DFT results

With rMS-RPBEl, we obtain for CuNiCo (space group P3m1) a magnetic moment of 0.8 Bohr magnetons per atom.
With SevenNet-0 (machine-learned potential), we obtain for Ni₁₂CoFe₃ (space group P4/mmm) a softest optical mode frequency at q = 0 (negative if unstable) of 67.67 1/cm.